Computed values

We ran optB88-vdW//r²SCAN+rVV10 on tetrakis(dimethylamido)molybdenum adsorbed on a full inhibitor layer of acetic acid (bound by AcOH + OH* → C2H3O2* + H2O; 3.4 per nm²), less one molecule per cell, on amorphous SiO2 with 4.1 OH per nm² (1.45 nm² cell) (remark: not checked against measurements; one patch of a glass that a learned potential made; the slab has a lower form) and found that its adsorption energy of the intact molecule, negative when bound is -0.98 eV.